Simulation summary

[r2SCAN] orthorhombic ordered LaLiHf0.5Zr0.5Pt2 [C222, #21]: elastic-constant Debye temperature TD = 156.2 K